r2SCAN meta-GGA predicts that an In atom (bonded to 6 O at 2.13 to 2.42 Å) in amorphous InGaZnO4 cooled from the melt at 270 K/ps (non-defective cell, melt-quench realization 4) (remark: such values missed their lab check, which had only other elements; a learned potential made the glass) has a quadrupole coupling C_Q of ¹¹⁵In of -173 MHz and a field-gradient asymmetry η of 0.67.